Simulation summary

crystal  functional  remark  energy barrier for the surface reaction from the adsorbed initial state [eV]
the reaction IrO(CH2CHCH2)* → IrO* + CH2CHCH2* on Ir(100)  rev-vdW-DF2  this method missed its lab check; DFT didn't follow the whole path  0.93